Simulation summary

Ta2CrSe2S4 (No. 160) / r²SCAN+rVV10 / nearest neighbours (Cr–Se): 2.47 Å / nearest neighbours (Ta–S): 2.47 Å
K3Pm2TbS6 (C2/m) / r²SCAN+rVV10 / nearest neighbours (Tb–S): 2.78 Å / nearest neighbours (Pm–S): 2.83 Å / nearest neighbours (K–S): 3.17 Å